| formula | system | functional | remark | result |
|---|---|---|---|---|
| MoO₂F₂/CH₃CH₂OH thermal ALD process for Mo on Mo(110) | doses: 10 Pa for 2 s then 100 Pa for 10 s, with 5 s purges | a mean-field microkinetic model on r2SCAN+rVV10//rev-vdW-DF2 (worse than guessing on published processes) | this model missed its lab check; saturation is unsure, as dense layers rebuild the surface; no growth of Mo; that may be false, as this functional puts deposition too far uphill; not yet steady | net Mo growth per cycle at 200 °C 0.00 atoms/nm² |
| Be and Ge co-doped wurtzite AlN (8.33% and 8.33% of cation sites, respectively) | stress-free, one quasi-random Al40Be4Ge4N48 cell | r2SCAN | the same calculation in r2SCAN+rVV10 missed its lab check | thickness coupling coefficient kt² 5.3 % |
| Cu6 cluster adsorbed on clean alpha-Al₂O₃(0001) | unreacted with the surface | PBEsol | the same calculation in r2SCAN+rVV10 missed its lab check; the flat form isn't level | energy of the heaped or upright form less the flat-lying form 0.45 eV |
| Co substituting for Si at the coincidence interface of B20 CoSi(001) with Ta-terminated WC-type TaN(0001) | substituting for Si 1.3 Å from the interface plane, one antisite atom per 1.54 nm², matched at 8:21 surface cells, rotated by 0°, TaN strained by -0.5% and -1.5% | r2SCAN | not checked against measurements; an idealized interface, with no sites tried inside the TaN; the host has moments that may be an artifact; the interface was relaxed in a higher electronic state | bulk-to-segregation-site energy difference for the solute, substitutional in bulk CoSi as reference (negative = exothermic segregation) -0.92 eV |